Computed values

When Ba2La2O5 (P21/c) (-0.75% biaxial strain in the (001) plane) is calculated with PET-OMat-S (machine-learned potential), the E_strained − E_unstrained is 0.814 meV/atom and the mean in-plane stress (negative in compression) is -0.939 GPa.
When TiHfSr2O6 (P4/mmm) (at 7.5 gigapascals) is calculated with r²SCAN, the cell volume per atom is 12.5 A^3/atom.
When MoTa6 (I4/mmm) (biaxially strained by -3% in the (110) plane) is calculated with r²SCAN, the density of electronic states g(E) within roughly 0.2 eV on either side of the Fermi level is 1.110 states/eV per atom, the E_strained − E_unstrained is 30.01 meV/atom and the mean in-plane stress (negative in compression) is -9.430 GPa.
We ran r²SCAN on RhInCu2 (Pmm2) and found that its E_form is -0.02 eV per atom.
We ran r2SCAN+rVV10 on InB3N2P2 (Pmm2) (biaxially strained by -1.5% in the (010) plane) and found that its longest N–X distance (X = first-shell neighbor) is 1.650 Å and its strain along the (010) plane normal is 0.236 %.
When Mo2Ti2C3 (R-3m) is calculated with r²SCAN, the cell volume per atom is 11.5 A^3/atom.
When Zn7Pt (Fm-3m) is calculated with r²SCAN, the lattice parameter a is 7.660 Å, the mass per unit volume is 9.648 g cm⁻³ and the mean distance to the closest neighbouring atom is 2.708 Å.
When AlNb2TiC2 (P6_3/mmc) (in the TiMo2AlC2 lattice) is calculated with MS1, the density of electronic states g(E) within roughly 0.4 eV on either side of the Fermi level is 0.255 states/eV per atom.